First-principles data

transition-state theory on ωB97M-V//r2SCAN+rVV10 run on a-SiO2 with a surface OH coverage of 4.1 per nm², HfCl4 adsorbed on a full inhibitor layer of trimethoxy(propyl)silane (bound by Si(nPr)(OMe)3 + H* → SiC5H13O2* + CH4O; 2.8 per nm²), less one molecule per cell,, lateral cell area: 1.45 nm² (remark: not checked against measurements; one patch of a glass that a learned potential made; the slab has a lower form; with estimated vibrations) finished: Arrhenius activation energy of molecular desorption at 250 °C = 1.40 eV, decadic logarithm of the molecular desorption rate constant in s⁻¹ at 150 °C = 1.0, decadic logarithm of the molecular desorption rate constant in s⁻¹ at 250 °C = 4.2, decadic logarithm of the molecular desorption rate constant in s⁻¹ at 350 °C = 6.3
transition-state theory on r2SCAN+rVV10 run on β-Si3N4(0001) with 6.0 OH/nm² and 6.0 NH/nm², tetrakis(tert-butoxo)hafnium adsorbed, lateral cell area: 1.50 nm² (remark: not checked against measurements; the slab has a lower form) finished: Arrhenius activation energy of molecular desorption at 250 °C = 0.98 eV, log10(A_des / s⁻¹) for molecular desorption at 250 °C = 21.3, decadic logarithm of the molecular desorption rate constant in s⁻¹ at 150 °C = 9.6, decadic logarithm of the molecular desorption rate constant in s⁻¹ at 250 °C = 11.8
transition-state theory on r2SCAN+rVV10 run on bare Mo(110) surface, MoCl5 adsorbed on a full inhibitor layer of N,N-dimethylaniline (bound by PhNMe2 → C8H10N* + ½ H2; 2.0 per nm²), less one molecule per cell,, lateral cell area: 1.54 nm² (remark: not checked against measurements; with estimated vibrations) finished: Arrhenius activation energy of molecular desorption at 400 °C = 6.63 eV, log10(A_des / s⁻¹) for molecular desorption at 400 °C = 18.1, decadic logarithm of the molecular desorption rate constant in s⁻¹ at 250 °C = -45.9, decadic logarithm of the molecular desorption rate constant in s⁻¹ at 400 °C = -31.6, decadic logarithm of the molecular desorption rate constant in s⁻¹ at 550 °C = -22.6
transition-state theory on optB88-vdW//r2SCAN+rVV10 run on bare Ru(0001) surface, bis(cyclopentadienyl)ruthenium adsorbed on a full inhibitor layer of trimethoxy(propyl)silane (bound by Si(nPr)(OMe)3 → SiC6H15O3* + ½ H2; 1.9 per nm²), lateral cell area: 1.57 nm² (remark: not checked against measurements; with estimated vibrations) finished: Arrhenius activation energy of molecular desorption at 250 °C = 0.75 eV, decadic logarithm of the molecular desorption rate constant in s⁻¹ at 150 °C = 7.3, decadic logarithm of the molecular desorption rate constant in s⁻¹ at 250 °C = 9.1, decadic logarithm of the molecular desorption rate constant in s⁻¹ at 350 °C = 10.2
transition-state theory on optB88-vdW//r2SCAN+rVV10 run on (110)-oriented silicon terminated with one hydrogen per topmost surface atom, aniline adsorbed, lateral cell area: 1.25 nm² (remark: not checked against measurements) finished: Arrhenius activation energy of molecular desorption at 250 °C = 0.50 eV, decadic logarithm of the molecular desorption rate constant in s⁻¹ at 150 °C = 10.5, decadic logarithm of the molecular desorption rate constant in s⁻¹ at 250 °C = 11.6, decadic logarithm of the molecular desorption rate constant in s⁻¹ at 350 °C = 12.4, decadic logarithm of the molecular desorption rate constant in s⁻¹ at 450 °C = 12.9
transition-state theory on rev-vdW-DF2//r2SCAN+rVV10 run on bare W(110) surface, (ethylcyclopentadienyl)(pyrrolyl)ruthenium adsorbed, lateral cell area: 1.13 nm² (remark: this method missed its lab check on desorption; crowded by its periodic images; the adsorbed molecule has a nearly broken bond) finished: Arrhenius activation energy of molecular desorption at 250 °C = 5.01 eV, decadic logarithm of the molecular desorption rate constant in s⁻¹ at 150 °C = -41.2, decadic logarithm of the molecular desorption rate constant in s⁻¹ at 250 °C = -29.8, decadic logarithm of the molecular desorption rate constant in s⁻¹ at 350 °C = -22.1, decadic logarithm of the molecular desorption rate constant in s⁻¹ at 450 °C = -16.5
transition-state theory on HSE06-D3(BJ)//r2SCAN+rVV10 run on amorphous Al2O3 with 7.2 OH per nm², MoO2Cl2 adsorbed on a full inhibitor layer of benzenethiol (bound by PhSH + OH* → C6H5S* + H2O; 2.7 per nm²), less one molecule per cell,, 1.11 nm² cell (remark: not checked against measurements; one patch of a glass that a learned potential made; the slab has a lower form; with estimated vibrations) finished: Arrhenius activation energy of molecular desorption at 400 °C = 1.28 eV, decadic logarithm of the molecular desorption rate constant in s⁻¹ at 250 °C = 4.9, decadic logarithm of the molecular desorption rate constant in s⁻¹ at 400 °C = 7.7, decadic logarithm of the molecular desorption rate constant in s⁻¹ at 550 °C = 9.4
transition-state theory on optB88-vdW//r2SCAN+rVV10 run on a-HfO2 with a surface OH coverage of 6.7 per nm², MoO2Cl2 adsorbed on a full inhibitor layer of acetylacetone (enol) (bound by Hacac + OH* → C5H7O2* + H2O; 3.3 per nm²), less one molecule per cell,, lateral cell area: 1.19 nm² (remark: not checked against measurements; one patch of a glass that a learned potential made; with estimated vibrations) finished: Arrhenius activation energy of molecular desorption at 400 °C = 1.20 eV, decadic logarithm of the molecular desorption rate constant in s⁻¹ at 250 °C = 6.4, decadic logarithm of the molecular desorption rate constant in s⁻¹ at 400 °C = 8.9, decadic logarithm of the molecular desorption rate constant in s⁻¹ at 550 °C = 10.6
transition-state theory on HSE06-D3(BJ)//r2SCAN+rVV10 run on a-TiO2 with a surface OH coverage of 4.1 per nm², H2O adsorbed on a full inhibitor layer of acetic acid (bound by AcOH + OH* → C2H3O2* + H2O; 4.1 per nm²), lateral cell area: 1.46 nm² (remark: r2SCAN+rVV10 missed its lab check on layers' densities and losses; includes a rearrangement of the surface; one patch of a glass that a learned potential made) finished: Arrhenius activation energy of molecular desorption at 250 °C = 0.60 eV, decadic logarithm of the molecular desorption rate constant in s⁻¹ at 150 °C = 10.2, decadic logarithm of the molecular desorption rate constant in s⁻¹ at 250 °C = 11.6, decadic logarithm of the molecular desorption rate constant in s⁻¹ at 350 °C = 12.5, decadic logarithm of the molecular desorption rate constant in s⁻¹ at 450 °C = 13.2
transition-state theory on optB88-vdW//r2SCAN+rVV10 run on bare Cu(111) surface, (cyclopentadienyl)tris(dimethylamido)hafnium adsorbed on a full inhibitor layer of 3-hexyne (bound by hexyne → C6H9* + ½ H2; 2.7 per nm²), less one molecule per cell,, lateral cell area: 1.48 nm² (remark: not checked against measurements; with estimated vibrations) finished: Arrhenius activation energy of molecular desorption at 250 °C = 1.07 eV, decadic logarithm of the molecular desorption rate constant in s⁻¹ at 150 °C = 6.4, decadic logarithm of the molecular desorption rate constant in s⁻¹ at 250 °C = 8.8, decadic logarithm of the molecular desorption rate constant in s⁻¹ at 350 °C = 10.5